Calculated properties

ZrTiSnS6 [P3m1], Sc substituting for Ti, 1 in 4 | HSE03 (remark: doubtful) | calculated widest gap near the Fermi level 0.947 eV | net spin moment of the cell 0.500 μB | largest spin moment on one atom 0.072 μB
In2SeS, neutral In vacancy (next to 1 In, 2 S and 1 Se) in a sheet, 32-atom cell, from the pure elements | r2SCAN+D3(BJ)-ATM | defect formation energy 3.12 eV
Mn6Co5Ga [Cmmm], (010) facet, d_slab = 12.0 Å | HSE06 | calculated band gap 0.00 eV
Ti3CoSi2 [Pnnm], (100) surface, 12.6 Å film | AM05 | work function 3.70 eV
Au3Cu, slab model of the (0001) surface, film thickness ca. 12 Å, {0001} surface in the underlying hexagonal setting, Zn substitution at the outermost Au positions | r2SCAN | work function 4.64 eV
PuCl3 [P63/m] | MS0 | net moment 1.25 μB per atom
LaSc5Zn4, slab model of the (101) surface, approximately 10 Å thick, indexed in the ordered unit cell, with Zr on the outermost Sc sites | r2SCAN | work function 3.66 eV
Ti3Co5B2 [P4/mbm], neutral Co-on-B antisite, 40-atom cell, from the pure elements | PBEsol (remark: doubtful) | defect formation energy 1.96 eV
Ba2Zn3Ga4Sn [P-4m2], neutral Ba interstitial, cell size N_atoms = 30 | r2SCAN | largest shift of a host atom 2.782 Å
Ti2MoC2Si [P3m1], Ga atom occupying a Si lattice site (6-fold site), 1/8 substitution | r2SCAN (remark: doubtful: the cells may differ in a second way, such as a distortion that only some of them made, so their differences needn't come from the stated change) | substitution energy -0.14 eV
FeAs2O [Pmc21], neutral O vacancy, 32-atom cell | GW (G₀W₀@r2SCAN) | calculated widest gap near the Fermi level 0.778 eV | calculated gap between filled and empty levels 0.778 eV
V7Sn [I4/mmm], (100) facet, d_slab = 8.5 Å | r2SCAN | surface energy 2.40 J/m²
Hf4Nb2TiC7 [Imm2], Ge substituting for C (site 3 of 7), 1 in 14 | r2SCAN | lattice constant a 3.247 Å | lattice constant b 4.621 Å | lattice constant c 22.86 Å | mean distance from the doped site to its 6 nearest neighbours 2.482 Å | change in volume per atom 3.818 %
Li4SeO5 [C2/c], (001) facet, d_slab = 15.5 Å | TASK | electron affinity 1.13 eV
Ag4Al3 [R-3m], (11-20) facet, d_slab = 5.8 Å | r2SCAN (remark: doubtful) | density of states within about 0.2 eV of the Fermi level 0.279 states/eV per atom
SrZnO2 [Pna2_1], N atom occupying an O lattice site (site 1 of 2), 1/16 substitution | SevenNet-0 (machine-learned potential) (remark: doubtful: it relaxed to a cell whose proportions differ from the given one's by over 8%) | substitution energy 4.72 eV
SrIr2Si2 [I4/mmm], neutral Ir antisite on the Si site, cell size N_atoms = 45 | r2SCAN-L | density of states within about 0.4 eV of the Fermi level 0.359 states/eV per atom
Al3PAs2 [Cmc21], (100) surface, 11.9 Å film | LDA | calculated smallest direct gap 1.700 eV
Ga2S3 [I4_1md], Ge atom occupying a Ga lattice site, 1/16 substitution | r2SCAN | net spin moment of the cell 1 μB | largest spin moment on one atom 0.198 μB
Nb2Ta2VAl [C2/m] | PET-MAD-S 1.6 (machine-learned potential) | volume 17.4 Å³ per atom
MnGa5 [I4/mcm], In atom occupying a Ga lattice site (9-fold site), 1/20 substitution | PBEsol | density of states within about 0.4 eV of the Fermi level 0.593 states/eV per atom | spin polarisation near the Fermi level -18.25 % | net spin moment of the cell 5.861 μB | largest spin moment on one atom 1.530 μB
Rb2MgZn2Se4 [C2/m] | r2SCAN+rVV10 | calculated band gap 2.58 eV
Nb6MoCr [I4/mmm], (100) facet, d_slab = 6.8 Å | optPBE-vdW (remark: doubtful: it includes the strain energy of another functional's geometry) | surface energy 2.37 J/m²
ordered InP0.25As0.5Sb0.25 [I-42m], Ti atom occupying an In lattice site, 1/16 substitution | r2SCAN | lattice constant a 6.159 Å | lattice constant c 12.28 Å | mean distance from the doped site to its 4 nearest neighbours 2.577 Å | change in volume per atom -0.650 %
Ga4AlAs2Sb3 [Cm], neutral Ga vacancy (next to 2 As and 2 Sb), 30-atom cell, from the pure elements | PBEsol | defect formation energy 2.38 eV
Cs5AuO2Te [P4/mmm] | rMS-RPBEl (remark: doubtful) | hole mass (harmonic mean over directions) 1.940 m_e
Y3ZnAl2 [P-3m1], (10-10) facet, d_slab = 4.4 Å | PBEsol | work function 3.29 eV
Au4Sn3 [I-43d] | HSE06 | density of states within about 0.4 eV of the Fermi level 0.317 states/eV per atom
MgIrP [P2_1/c], (010) facet, d_slab = 5.2 Å | r2SCAN+SOC (remark: doubtful: it includes the strain energy of another functional's geometry) | surface energy 1.43 J/m²
La2SeF2Cl2 [R-3m] | rVV10 | elastic constant C13 21.23 GPa | elastic constant C33 35.72 GPa | elastic constant C44 16.34 GPa | Poisson's ratio (Hill average) 0.279
BaPbF6 [R-3], (11-20) facet, d_slab = 3.7 Å | PBEsol+D3(BJ) | calculated smallest direct gap 3.590 eV
Cu2GeS3 [Cmc2_1], (010) facet, d_slab = 9.6 Å | r2SCAN+rVV10 | surface energy 0.53 J/m²